Within r2SCAN, of the electrons alone, at long wavelengths, francium yttrium actinium sulfide (Fr2YAcS4) in R-3m is found to have a RI of 2.116 and a birefringence magnitude of 0.101.
Sr3O(O2)2 in C2/m was studied in r2SCAN, of the electrons alone, at long wavelengths, where its RI equals 1.805 and its birefringence magnitude equals 0.079.